{"compound": "sodium aluminum dioxide", "space_group": "I-42d", "method": "HSE06", "calculated energy gap [eV]": 5.84}
{"compound": "Sr2CaSbCl3", "space_group": "P4/mmm", "method": "rMGGAC", "remark": "doubtful: the run may have ended in a false, metastable or unconverged electronic or spin state", "effective mass of electrons [m_0]": 0.49}